SrC (C2/m) | r2SCAN+rVV10 | DOS at the Fermi level: 0.54 per eV per atom
RhPtZnIn (Pmmm) | DFT-r2SCAN | DOS at the Fermi level: 0.24 per eV per atom
Zr5Ir2 (C2/c) | DFT-r2SCAN | DOS at the Fermi level: 0.68 per eV per atom
PdNi₃Sr₂Ge₄ (P4̄m2) | DFT-r2SCAN | DOS at the Fermi level: 0.53 per eV per atom
AgVSb (P4/nmm) | DFT-r2SCAN | DOS at the Fermi level: 0.45 per eV per atom
Sn2SbO6 (P42/mnm) | DFT-r2SCAN | DOS at the Fermi level: 0.23 per eV per atom
D024 Pd₃Hf | DFT-r2SCAN | DOS at the Fermi level: 0.15 per eV per atom
Mg₂La₂Ca (Cmcm) | DFT-r2SCAN | DOS at the Fermi level: 1.00 per eV per atom
InAu₂Ag₄ (C2/m) | DFT-r2SCAN | DOS at the Fermi level: 0.31 per eV per atom
LiY2Ti2O5S2 (Immm) | DFT-r2SCAN | DOS at the Fermi level: 0.15 per eV per atom
GaAu₅Eu (I4̄m2) | DFT-r2SCAN | DOS at the Fermi level: 0.41 per eV per atom
Ta5Nb2V (Pbam) | DFT-r2SCAN | DOS at the Fermi level: 1.16 per eV per atom